According to r²SCAN, AuHf4C2Sb (P-6m2) has an electric field gradient (EFG) Vzz at gold nuclei of -45.4 ×10²¹ V/m², an asymmetry parameter of the electric field gradient at Au of 0.00, an Au quadrupolar coupling magnitude of 601 MHz, a highest-frequency Au NQR line of 300 MHz and an electric field gradient (EFG) Vzz at carbon nuclei of 0.03 ×10²¹ V/m².